Compound & Symmetry & Case & Functional & Isotropic ¹⁴N hyperfine coupling a [MHz] & Axial ¹⁴N hyperfine coupling b (A∥ = a + 2b) [MHz] & Quadrupole coupling eQVzz/h of ¹⁴N [MHz] & Net spin on the atom (in its Voronoi cell) [electrons] \\
\hline
wurtzite AlN & P63mc & Li on Al's site next to a vacancy of N, charge +2, spin 1/2, about Cs symmetry, nucleus: N with 4 Al at 1.89 to 1.90 Å, 2.9 Å from the atom with the most spin, mean of 2 alike & DD-PBE0 on HSE06 geometries & 3.09 & 2.78 & 0.32 & 0.048 \\